Task: estimate the HSE06 on r²SCAN geometries result for an In atom (bonded to 6 O; 3.66 Å from the defect) at an O vacancy (charge 0; the missing O was bonded to 2 Ga and 1 Zn; nearest metals Ga at 2.3 Å, Zn at 2.7 Å, Ga at 3.1 Å, Ga at 3.2 Å and Zn at 3.5 Å) in glassy InGaZnO4 (remark: such values missed their lab check, which had only other elements; a learned potential made the glass; includes a lasting rearrangement of the glass).
Answer: quadrupole coupling C_Q of ¹¹⁵In 180 MHz

Task: estimate the detailed balance with unit sticking on r²SCAN+rVV10//rev-vdW-DF2 result for Mo(321) with adsorbed MoOBr2 (remark: the same calculation in rev-vdW-DF2 missed its lab check on binding energies; a pose with a barely broken bond is lower; some starts fell apart, so it may be short-lived).
Answer: log10 of the desorption rate constant in s⁻¹ (200 °C) -52.4, log10 of the desorption rate constant in s⁻¹ (300 °C) -40.0 and log10 of the desorption rate constant in s⁻¹ (400 °C) -31.3

Q: What does ωB97M-V//r²SCAN+rVV10 give for the reaction O-Si(nPr)(OMe)2* + H2O → O-Si(OH)(OMe)2* + C3H8 (co-reactant's ligand exchange; following O-H* + Si(nPr)(OMe)3 → O-Si(nPr)(OMe)2* + MeOH; the grafted Si is bonded to one O of the surface) on α-cristobalite SiO2(101) with 4.9 single silanols per nm² (1.63 nm² cell) (remark: not checked against measurements)?
A: The adsorption energy before reaction (negative if bound) is -0.57 eV, the reaction energy (from the separated reactants to the separated products) is -0.99 eV, the reaction energy (from the separated reactants to the separated products, at the best site found) is -1.07 eV, the reaction energy (from the separated reactants to the adsorbed products, before desorption) is -1.32 eV and the desorption energy of the gaseous product is 0.33 eV.

Task: estimate the ωB97M-V//ωB97X-D3(BJ) result for the gas-phase dissociative ionization e⁻ + GaMe(tBu) → GaMe⁺ + tBu + 2 e⁻ (remark: not checked against measurements).
Answer: thermochemical threshold energy at 0 K 8.71 eV